Calculated properties

ordered Hf0.75Zr0.25Sb0.5As0.5 (P3m1), neutral Hf-on-Zr antisite defect, 32-atom cell by r2SCAN+D3(BJ)-ATM+SOC -> density of states within about 0.4 eV of the Fermi energy 0.273 states/eV per atom
Co2Ni3Si10 (I4/mmm) by rMGGAC (remark: doubtful: the run may have ended in a false, metastable or unconverged electronic or spin state) -> density of states within about 0.4 eV of the Fermi energy 0.148 states/eV per atom
oP10-iron tetraboride, Al substituting for B (6-fold site), 1 in 32 by GAM -> density of states within about 0.4 eV of the Fermi energy 0.364 states/eV per atom
UNi2In (Fm-3m) by r2SCAN-L -> density of states within about 0.4 eV of the Fermi energy 1.569 states/eV per atom
LaAuAl (Imm2), neutral La-on-Au antisite defect, 24-atom cell by r2SCAN -> density of states within about 0.4 eV of the Fermi energy 0.657 states/eV per atom
Mg6Si2N (Fm-3m), Co substituting for Mg, 1 in 48 by r2SCAN -> density of states within about 0.4 eV of the Fermi energy 0.345 states/eV per atom, spin polarization near EF -1.02 %, net magnetic moment of the simulation cell (spin only) 2.189 μ_B, maximum local spin moment 1.782 μ_B
Hf2SiGe (P4/mmm) by MS2 -> density of states within about 0.4 eV of the Fermi energy 0.277 states/eV per atom
Zr4Ta2C5 (C2/m), N substituting for C (site 2 of 3), 1 in 15 by r2SCAN+SOC -> density of states within about 0.4 eV of the Fermi energy 0.276 states/eV per atom
hP12-tungsten diboride by r2SCAN+rVV10 -> density of states within about 0.4 eV of the Fermi energy 0.250 states/eV per atom
V2MoIr (Fm-3m), Zr substituting for vanadium, 1 in 16 by PBEsol -> density of states within about 0.4 eV of the Fermi energy 1.100 states/eV per atom
TbFe2Si2 (I4/mmm) by r2SCAN (remark: not the ground state) -> density of states within about 0.4 eV of the Fermi energy 1.071 states/eV per atom, spin polarization near EF -65.10 %, maximum local spin moment 5.911 μ_B
Ba2Mg6Ge3 (P31m), neutral Ba vacancy, 33-atom cell by optB88-vdW -> density of states within about 0.4 eV of the Fermi energy 0.352 states/eV per atom
La3ScO (R-3m), N substituting for O, 1 in 7 by LDA -> density of states within about 0.4 eV of the Fermi energy 0.991 states/eV per atom
TiNbMoGa (P4mm), Ge substituting for Ga, 1 in 8 by PBEsol -> density of states within about 0.4 eV of the Fermi energy 0.533 states/eV per atom
Ag3Cd2BiO6 (C2/m) by optPBE-vdW (remark: doubtful: the average over energy may be far from the value at the Fermi level itself, and can even change the other way) -> density of states within about 0.4 eV of the Fermi energy 0.242 states/eV per atom
Ti3Se4 (P63/m), Mo substituting for Ti, 1 in 12 by r2SCAN+SOC (remark: doubtful: the average over energy may be far from the value at the Fermi level itself, and can even change the other way) -> density of states within about 0.4 eV of the Fermi energy 0.594 states/eV per atom